First-principles data

alpha-cristobalite SiO2 (101) surface carrying 4.9 × 10¹⁴ single silanols/cm², band of the symmetric N-C stretch of CH3 bonded to N (2 modes per cell) at the reacting site after the step O-H* + Mo(NMe2)4 → O-Mo(NMe2)3* + HNMe2, slab model with a cell area of 1.6 nm²
functional: rev-vdW-DF2
remark: such values missed their lab check in r2SCAN+rVV10; the product may have lower forms
harmonic wavenumber (intensity-weighted mean): 898 cm-1